Simulation summary

amorphous indium gallium zinc oxide with an atomic ratio of In:Ga:Zn = 1:2:1, O atom (of a hydroxyl; neighbours Ga at 1.88 Å (which has 4 O), Zn at 2.07 Å (4 O); H at 0.969 Å; 0.97 Å from the defect) at interstitial H (charge -1; as a hydroxyl; nearest metals Ga at 2.4 Å, Zn at 2.6 Å, In at 3.0 Å, Ga at 3.1 Å and Ga at 3.5 Å) by DFT (r2SCAN) (remark: not checked against measurements; a learned potential made the glass; it may ionize in a larger cell; metals trap two of the electrons, and in HSE06 such forms are almost never as stable as charge +1; without the cell's charged background, about 0.2 eV higher per unit of positive charge; with the core hole its sign may differ) => initial-state O 1s binding-energy shift (relative to its element's mean in the defect-free film) 1.15 eV, initial-state O 1s binding-energy shift (relative to the same atom without the defect) 1.14 eV
amorphous oxide of Ga and Zn in the atomic ratio 1:5, O atom (bonded to 1 Ga and 3 Zn; 3.12 Å from the defect) at an O vacancy holding two H (charge 0; as two H on metals; the missing O was bonded to 4 Zn; nearest metals Zn at 1.6 Å, Zn at 2.1 Å, Zn at 2.1 Å, Zn at 2.7 Å and Zn at 3.5 Å) by DFT (r2SCAN) (remark: not checked against measurements; a learned potential made the glass; includes a lasting rearrangement of the glass; with the core hole its sign may differ) => initial-state O 1s binding-energy shift (relative to its element's mean in the defect-free film) 0.63 eV, initial-state O 1s binding-energy shift (relative to the same atom without the defect) 0.24 eV
amorphous indium gallium zinc oxide with an atomic ratio of In:Ga:Zn = 5:1:3, O atom (bonded to 4 In; 3.72 Å from the defect) at interstitial H (charge -1; as H on metal; nearest metals In at 1.8 Å, In at 2.0 Å, Zn at 2.5 Å, Zn at 2.7 Å and In at 2.9 Å) by DFT (r2SCAN) (remark: not checked against measurements; a learned potential made the glass; usually not the lowest form at this charge; without the cell's charged background, about 0.2 eV higher per unit of positive charge; with the core hole its sign may differ) => initial-state O 1s binding-energy shift (relative to its element's mean in the defect-free film) -0.10 eV, initial-state O 1s binding-energy shift (relative to the same atom without the defect) -0.17 eV
amorphous In-Ga-Zn oxide (In:Ga:Zn = 10:1:1), O atom (bonded to 3 In and 1 Zn; 3.13 Å from the defect) at an O vacancy holding one H (charge +1; as H on metal; the missing O was bonded to 2 In and 1 Ga; nearest metals Ga at 2.0 Å, In at 2.3 Å, In at 2.7 Å, Zn at 3.7 Å and Ga at 3.8 Å) by DFT (r2SCAN) (remark: not checked against measurements; a learned potential made the glass; without the cell's charged background, about 0.2 eV higher per unit of positive charge; with the core hole its sign may differ) => initial-state O 1s binding-energy shift (relative to its element's mean in the defect-free film) 0.27 eV, initial-state O 1s binding-energy shift (relative to the same atom without the defect) 0.29 eV
amorphous indium gallium zinc oxide with an atomic ratio of In:Ga:Zn = 2:3:1, O atom (bonded to 2 In and 1 Ga; 2.99 Å from the defect) at interstitial H (charge +1; as a hydroxyl; nearest metals Ga at 2.4 Å, In at 2.5 Å, Ga at 2.5 Å, Ga at 2.8 Å and Ga at 3.0 Å) by DFT (r2SCAN) (remark: not checked against measurements; a learned potential made the glass; includes a lasting rearrangement of the glass; without the cell's charged background, about 0.2 eV higher per unit of positive charge; with the core hole its sign may differ) => initial-state O 1s binding-energy shift (relative to its element's mean in the defect-free film) 0.13 eV, initial-state O 1s binding-energy shift (relative to the same atom without the defect) -0.02 eV
amorphous oxide of In and Zn in the atomic ratio 1:5, O atom (bonded to 1 In and 3 Zn; 2.89 Å from the defect) at an O vacancy (charge +2; the missing O was bonded to 4 Zn; nearest metals Zn at 1.9 Å, Zn at 2.2 Å, Zn at 2.5 Å, Zn at 2.5 Å and Zn at 3.3 Å) by DFT (r2SCAN) (remark: not checked against measurements; a learned potential made the glass; without the cell's charged background, about 0.2 eV higher per unit of positive charge; with the core hole its sign may differ) => initial-state O 1s binding-energy shift (relative to its element's mean in the defect-free film) 0.73 eV, initial-state O 1s binding-energy shift (relative to the same atom without the defect) 1.05 eV
amorphous oxide of In and Ga in the atomic ratio 2:1, O atom (bonded to 3 In and 1 Ga; 2.60 Å from the defect) at an O vacancy holding one H (charge +1; as H on metal; the missing O was bonded to 4 In; nearest metals In at 2.0 Å, In at 2.3 Å, In at 2.4 Å, In at 2.5 Å and In at 3.3 Å) by DFT (r2SCAN) (remark: not checked against measurements; a learned potential made the glass; includes a lasting rearrangement of the glass; without the cell's charged background, about 0.2 eV higher per unit of positive charge; with the core hole its sign may differ) => initial-state O 1s binding-energy shift (relative to its element's mean in the defect-free film) 0.14 eV, initial-state O 1s binding-energy shift (relative to the same atom without the defect) 0.28 eV
amorphous oxide of Ga and Zn in the atomic ratio 2:1, O atom (bonded to 3 Ga; 3.81 Å from the defect) at an O vacancy (charge +2; the missing O was bonded to 2 Ga and 1 Zn; nearest metals Zn at 2.2 Å, Ga at 2.9 Å, Ga at 3.4 Å, Ga at 3.4 Å and Zn at 3.4 Å) by DFT (r2SCAN) (remark: not checked against measurements; a learned potential made the glass; includes a lasting rearrangement of the glass; without the cell's charged background, about 0.2 eV higher per unit of positive charge; with the core hole its sign may differ) => initial-state O 1s binding-energy shift (relative to its element's mean in the defect-free film) -0.28 eV, initial-state O 1s binding-energy shift (relative to the same atom without the defect) 0.13 eV
amorphous oxide of Ga and Zn in the atomic ratio 5:1, O atom (bonded to 2 Ga and 1 Zn; 3.58 Å from the defect) at interstitial H (charge +1; as a hydroxyl; nearest metals Ga at 2.3 Å, Ga at 2.8 Å, Ga at 2.9 Å, Zn at 2.9 Å and Ga at 3.1 Å) by DFT (r2SCAN) (remark: not checked against measurements; a learned potential made the glass; without the cell's charged background, about 0.2 eV higher per unit of positive charge; with the core hole its sign may differ) => initial-state O 1s binding-energy shift (relative to its element's mean in the defect-free film) 0.16 eV, initial-state O 1s binding-energy shift (relative to the same atom without the defect) 0.24 eV
melt-quenched amorphous InGaZnO4 (quench rate 3 K/ps), O atom (bonded to 1 Ga and 3 Zn; 3.31 Å from the defect) at an O vacancy with one H 2.4 Å away (charge -1; as H on metal; the missing O was bonded to 2 Ga and 1 Zn; the metals nearest to the vacant site are Zn at 1.4 Å, Ga at 1.4 Å, Ga at 2.0 Å, Zn at 3.4 Å and Zn at 3.7 Å) by DFT (r2SCAN) (remark: not checked against measurements; a learned potential made the glass; it may ionize in a larger cell; metals trap two of the electrons, and in HSE06 such forms are almost never as stable as charge +1; without the cell's charged background, about 0.2 eV higher per unit of positive charge; with the core hole its sign may differ) => initial-state O 1s binding-energy shift (relative to its element's mean in the defect-free film) 0.15 eV, initial-state O 1s binding-energy shift (relative to the same atom without the defect) -0.18 eV
amorphous Ga2O3, O atom (bonded to 3 Ga; 3.64 Å from the defect) at an O vacancy holding one H (charge +1; as H on metal; the missing O was bonded to 3 Ga; nearest metals Ga at 1.9 Å, Ga at 2.2 Å, Ga at 2.6 Å, Ga at 2.7 Å and Ga at 2.9 Å) by DFT (r2SCAN) (remark: not checked against measurements; a learned potential made the glass; without the cell's charged background, about 0.2 eV higher per unit of positive charge; with the core hole its sign may differ) => initial-state O 1s binding-energy shift (relative to its element's mean in the defect-free film) -0.11 eV, initial-state O 1s binding-energy shift (relative to the same atom without the defect) 0.26 eV
amorphous indium gallium zinc oxide with an atomic ratio of In:Ga:Zn = 2:1:2, O atom (neighbours Ga at 1.91 Å (which has 3 O), Ga at 1.98 Å (5 O), Zn at 2.03 Å (4 O), In at 2.29 Å (6 O); 2.97 Å from the defect) at an O vacancy (charge 0; the missing O was bonded to 1 In, 1 Ga and 1 Zn; nearest metals Ga at 1.6 Å, In at 1.6 Å, Zn at 2.0 Å, In at 3.3 Å and Zn at 3.4 Å) by DFT (r2SCAN) (remark: not checked against measurements; a learned potential made the glass; with the core hole its sign may differ) => initial-state O 1s binding-energy shift (relative to its element's mean in the defect-free film) 0.43 eV, initial-state O 1s binding-energy shift (relative to the same atom without the defect) -0.41 eV
amorphous In-Ga-Zn oxide (In:Ga:Zn = 4:2:3), O atom (bonded to 1 Ga and 2 Zn; 3.26 Å from the defect) at an O vacancy (charge 0; the missing O was bonded to 2 In and 1 Zn; nearest metals In at 1.8 Å, Zn at 2.0 Å, In at 2.1 Å, In at 3.5 Å and Ga at 3.5 Å) by DFT (r2SCAN) (remark: not checked against measurements; a learned potential made the glass; with the core hole its sign may differ) => initial-state O 1s binding-energy shift (relative to its element's mean in the defect-free film) -0.21 eV, initial-state O 1s binding-energy shift (relative to the same atom without the defect) 0.20 eV
amorphous indium gallium zinc oxide with an atomic ratio of In:Ga:Zn = 3:1:2, O atom (bonded to 2 In and 1 Ga; 3.15 Å from the defect) at two interstitial H from a split H2 (charge 0; as one H on metal and a hydroxyl; the metals nearest to either H are Zn at 1.6 Å, Zn at 1.9 Å, Ga at 2.3 Å, Zn at 2.5 Å and In at 2.7 Å) by DFT (r2SCAN) (remark: not checked against measurements; a learned potential made the glass; includes a lasting rearrangement of the glass; with the core hole its sign may differ) => initial-state O 1s binding-energy shift (relative to its element's mean in the defect-free film) 0.08 eV, initial-state O 1s binding-energy shift (relative to the same atom without the defect) 0.11 eV
amorphous In2O3, O atom (bonded to 4 In; 3.91 Å from the defect) at interstitial H (charge +1; as a hydroxyl; nearest metals In at 2.5 Å, In at 2.6 Å, In at 2.7 Å, In at 2.8 Å and In at 2.9 Å) by DFT (r2SCAN) (remark: not checked against measurements; a learned potential made the glass; without the cell's charged background, about 0.2 eV higher per unit of positive charge; with the core hole its sign may differ) => initial-state O 1s binding-energy shift (relative to its element's mean in the defect-free film) 0.31 eV, initial-state O 1s binding-energy shift (relative to the same atom without the defect) 0.36 eV
amorphous oxide of In and Zn in the atomic ratio 1:1, O atom (neighbours Zn at 1.84 Å (which has 4 O), Zn at 1.86 Å (4 O), In at 2.05 Å (5 O); 3.91 Å from the defect) at interstitial H (charge -1; as H on metal; nearest metals Zn at 1.6 Å, In at 2.0 Å, Zn at 2.4 Å, Zn at 2.7 Å and Zn at 3.1 Å) by DFT (r2SCAN) (remark: not checked against measurements; a learned potential made the glass; usually not the lowest form at this charge; includes a lasting rearrangement of the glass; without the cell's charged background, about 0.2 eV higher per unit of positive charge; with the core hole its sign may differ) => initial-state O 1s binding-energy shift (relative to its element's mean in the defect-free film) -0.65 eV, initial-state O 1s binding-energy shift (relative to the same atom without the defect) -0.62 eV
amorphous In-Zn oxide (In:Zn = 5:1), O atom (bonded to 3 In and 1 Zn; 3.16 Å from the defect) at an O vacancy holding two H (charge 0; as two H on metals; the missing O was bonded to 2 In and 1 Zn; nearest metals Zn at 2.0 Å, In at 2.2 Å, In at 2.5 Å, Zn at 2.7 Å and In at 3.5 Å) by DFT (r2SCAN) (remark: not checked against measurements; a learned potential made the glass; includes a lasting rearrangement of the glass; with the core hole its sign may differ) => initial-state O 1s binding-energy shift (relative to its element's mean in the defect-free film) -0.08 eV, initial-state O 1s binding-energy shift (relative to the same atom without the defect) -0.39 eV
amorphous oxide of Ga and Zn in the atomic ratio 1:1, O atom (bonded to 3 Ga; 2.62 Å from the defect) at an O vacancy holding two H (charge 0; as two H on metals; the missing O was bonded to 2 Ga and 1 Zn; nearest metals Ga at 1.8 Å, Zn at 2.0 Å, Zn at 3.0 Å, Zn at 3.1 Å and Ga at 3.2 Å) by DFT (r2SCAN) (remark: not checked against measurements; a learned potential made the glass; includes a lasting rearrangement of the glass; with the core hole its sign may differ) => initial-state O 1s binding-energy shift (relative to its element's mean in the defect-free film) 0.32 eV, initial-state O 1s binding-energy shift (relative to the same atom without the defect) -0.18 eV
amorphous In-Zn oxide (In:Zn = 1:3), O atom (bonded to 2 In and 2 Zn; 1.75 Å from the defect) at interstitial H (charge -1; as a hydroxyl; nearest metals Zn at 2.5 Å, In at 2.5 Å, Zn at 2.6 Å, In at 2.7 Å and Zn at 2.7 Å) by DFT (r2SCAN) (remark: not checked against measurements; a learned potential made the glass; it may ionize in a larger cell; metals trap two of the electrons, and in HSE06 such forms are almost never as stable as charge +1; without the cell's charged background, about 0.2 eV higher per unit of positive charge; with the core hole its sign may differ) => initial-state O 1s binding-energy shift (relative to its element's mean in the defect-free film) 0.06 eV, initial-state O 1s binding-energy shift (relative to the same atom without the defect) 0.10 eV
amorphous indium gallium zinc oxide with an atomic ratio of In:Ga:Zn = 1:1:2, O atom (bonded to 1 In and 2 Ga; 3.90 Å from the defect) at interstitial H (charge +1; as a hydroxyl; nearest metals Ga at 2.4 Å, Zn at 2.5 Å, Ga at 2.7 Å, Zn at 2.8 Å and In at 2.9 Å) by DFT (r2SCAN) (remark: not checked against measurements; a learned potential made the glass; without the cell's charged background, about 0.2 eV higher per unit of positive charge; with the core hole its sign may differ) => initial-state O 1s binding-energy shift (relative to its element's mean in the defect-free film) 0.47 eV, initial-state O 1s binding-energy shift (relative to the same atom without the defect) 0.22 eV
amorphous indium gallium zinc oxide with an atomic ratio of In:Ga:Zn = 3:1:1, O atom (bonded to 1 In, 1 Ga and 1 Zn; 1.65 Å from the defect) at interstitial H (charge +1; as a hydroxyl; nearest metals Zn at 2.2 Å, In at 2.4 Å, In at 2.6 Å, Ga at 2.6 Å and In at 2.9 Å) by DFT (r2SCAN) (remark: not checked against measurements; a learned potential made the glass; without the cell's charged background, about 0.2 eV higher per unit of positive charge; with the core hole its sign may differ) => initial-state O 1s binding-energy shift (relative to its element's mean in the defect-free film) 0.36 eV, initial-state O 1s binding-energy shift (relative to the same atom without the defect) 0.45 eV
amorphous In-Ga-Zn oxide (In:Ga:Zn = 2:1:1), O atom (bonded to 3 In and 1 Ga; to 2 In and 1 Ga without the defect; 2.16 Å from the defect) at an O vacancy (charge +2; the missing O was bonded to 1 In and 2 Ga; nearest metals Ga at 1.7 Å, Ga at 2.2 Å, In at 2.3 Å, Zn at 3.1 Å and In at 3.3 Å) by DFT (r2SCAN) (remark: not checked against measurements; a learned potential made the glass; includes a lasting rearrangement of the glass; without the cell's charged background, about 0.2 eV higher per unit of positive charge; with the core hole its sign may differ) => initial-state O 1s binding-energy shift (relative to its element's mean in the defect-free film) 0.95 eV, initial-state O 1s binding-energy shift (relative to the same atom without the defect) 0.66 eV
amorphous indium gallium zinc oxide with an atomic ratio of In:Ga:Zn = 3:2:1, O atom (bonded to 1 In and 3 Ga; to 3 Ga without the defect; 2.89 Å from the defect) at an O vacancy holding one H (charge -1; as H on metal; the missing O was bonded to 2 In and 2 Ga; nearest metals Ga at 1.6 Å, In at 2.1 Å, Ga at 2.2 Å, In at 2.8 Å and Zn at 3.4 Å) by DFT (r2SCAN) (remark: not checked against measurements; a learned potential made the glass; it may ionize in a larger cell; metals trap two of the electrons, and in HSE06 such forms are almost never as stable as charge +1; without the cell's charged background, about 0.2 eV higher per unit of positive charge; with the core hole its sign may differ) => initial-state O 1s binding-energy shift (relative to its element's mean in the defect-free film) 0.33 eV, initial-state O 1s binding-energy shift (relative to the same atom without the defect) 0.05 eV
amorphous oxide of In and Ga in the atomic ratio 3:1, O atom (bonded to 2 In and 2 Ga; 2.47 Å from the defect) at an O vacancy holding two H (charge 0; as two H on metals; the missing O was bonded to 3 In and 1 Ga; nearest metals Ga at 2.1 Å, In at 2.2 Å, In at 2.2 Å, In at 2.3 Å and In at 3.6 Å) by DFT (r2SCAN) (remark: not checked against measurements; a learned potential made the glass; with the core hole its sign may differ) => initial-state O 1s binding-energy shift (relative to its element's mean in the defect-free film) 0.05 eV, initial-state O 1s binding-energy shift (relative to the same atom without the defect) 0.22 eV
amorphous oxide of In and Zn in the atomic ratio 2:1, O atom (bonded to 2 In and 2 Zn; 3.95 Å from the defect) at an O vacancy (charge 0; the missing O was bonded to 3 In and 1 Zn; nearest metals In at 1.2 Å, In at 2.2 Å, In at 2.4 Å, Zn at 2.6 Å and In at 3.6 Å) by DFT (r2SCAN) (remark: not checked against measurements; a learned potential made the glass; it may ionize in a larger cell; with the core hole its sign may differ) => initial-state O 1s binding-energy shift (relative to its element's mean in the defect-free film) -0.07 eV, initial-state O 1s binding-energy shift (relative to the same atom without the defect) 0.02 eV
amorphous oxide of Ga and Zn in the atomic ratio 1:2, O atom (bonded to 4 Zn; 3.95 Å from the defect) at an O vacancy (charge 0; the missing O was bonded to 1 Ga and 3 Zn; nearest metals Ga at 1.4 Å, Zn at 2.0 Å, Zn at 2.4 Å, Zn at 2.5 Å and Ga at 3.4 Å) by DFT (r2SCAN) (remark: not checked against measurements; a learned potential made the glass; includes a lasting rearrangement of the glass; with the core hole its sign may differ) => initial-state O 1s binding-energy shift (relative to its element's mean in the defect-free film) -0.47 eV, initial-state O 1s binding-energy shift (relative to the same atom without the defect) -0.33 eV
amorphous indium gallium zinc oxide with an atomic ratio of In:Ga:Zn = 1:4:1, O atom (bonded to 1 In, 1 Ga and 1 Zn; 3.28 Å from the defect) at an O vacancy holding one H (charge -1; as H on metal; the missing O was bonded to 1 In, 1 Ga and 1 Zn; nearest metals Ga at 1.5 Å, In at 1.8 Å, Zn at 2.3 Å, In at 3.4 Å and Ga at 3.6 Å) by DFT (r2SCAN) (remark: not checked against measurements; a learned potential made the glass; metals trap two of the electrons, and in HSE06 such forms are almost never as stable as charge +1; without the cell's charged background, about 0.2 eV higher per unit of positive charge; with the core hole its sign may differ) => initial-state O 1s binding-energy shift (relative to its element's mean in the defect-free film) -0.48 eV, initial-state O 1s binding-energy shift (relative to the same atom without the defect) 0.02 eV
amorphous oxide of In and Ga in the atomic ratio 1:5, O atom (bonded to 2 In and 2 Ga; 3.97 Å from the defect) at an O vacancy (charge +2; the missing O was bonded to 1 In and 2 Ga; nearest metals Ga at 1.7 Å, Ga at 2.3 Å, In at 2.5 Å, Ga at 3.0 Å and Ga at 3.2 Å) by DFT (r2SCAN) (remark: not checked against measurements; a learned potential made the glass; without the cell's charged background, about 0.2 eV higher per unit of positive charge; with the core hole its sign may differ) => initial-state O 1s binding-energy shift (relative to its element's mean in the defect-free film) 1.04 eV, initial-state O 1s binding-energy shift (relative to the same atom without the defect) 0.15 eV
amorphous oxide of In and Ga in the atomic ratio 1:1, O atom (bonded to 4 In; to 3 In without the defect; 3.18 Å from the defect) at an O vacancy (charge 0; the missing O was bonded to 1 In and 2 Ga; nearest metals Ga at 1.5 Å, Ga at 1.7 Å, In at 2.3 Å, In at 3.5 Å and In at 3.6 Å) by DFT (r2SCAN) (remark: not checked against measurements; a learned potential made the glass; with the core hole its sign may differ) => initial-state O 1s binding-energy shift (relative to its element's mean in the defect-free film) -0.12 eV, initial-state O 1s binding-energy shift (relative to the same atom without the defect) 0.30 eV
amorphous In-Ga-Zn oxide (In:Ga:Zn = 4:1:1), O atom (bonded to 4 In and 1 Zn; 3.10 Å from the defect) at an O vacancy (charge 0; the missing O was bonded to 4 In; nearest metals In at 1.9 Å, In at 2.2 Å, In at 2.3 Å, In at 2.7 Å and In at 3.9 Å) by DFT (r2SCAN) (remark: not checked against measurements; a learned potential made the glass; with the core hole its sign may differ) => initial-state O 1s binding-energy shift (relative to its element's mean in the defect-free film) 0.19 eV, initial-state O 1s binding-energy shift (relative to the same atom without the defect) -0.05 eV
amorphous indium gallium zinc oxide with an atomic ratio of In:Ga:Zn = 5:1:6, O atom (bonded to 1 Ga and 2 Zn; 3.08 Å from the defect) at interstitial H (charge +1; as a hydroxyl; nearest metals Zn at 2.4 Å, Ga at 2.5 Å, In at 2.7 Å, In at 2.7 Å and In at 3.0 Å) by DFT (r2SCAN) (remark: not checked against measurements; a learned potential made the glass; includes a lasting rearrangement of the glass; without the cell's charged background, about 0.2 eV higher per unit of positive charge; with the core hole its sign may differ) => initial-state O 1s binding-energy shift (relative to its element's mean in the defect-free film) -0.27 eV, initial-state O 1s binding-energy shift (relative to the same atom without the defect) 0.02 eV
amorphous oxide of In and Zn in the atomic ratio 1:2, O atom (bonded to 2 In and 2 Zn; 3.55 Å from the defect) at interstitial H (charge -1; as a hydroxyl; nearest metals Zn at 2.5 Å, In at 2.8 Å, Zn at 2.9 Å, Zn at 3.1 Å and In at 3.1 Å) by DFT (r2SCAN) (remark: not checked against measurements; a learned potential made the glass; it may ionize in a larger cell; metals trap two of the electrons, and in HSE06 such forms are almost never as stable as charge +1; without the cell's charged background, about 0.2 eV higher per unit of positive charge; with the core hole its sign may differ) => initial-state O 1s binding-energy shift (relative to its element's mean in the defect-free film) -0.09 eV, initial-state O 1s binding-energy shift (relative to the same atom without the defect) 0.09 eV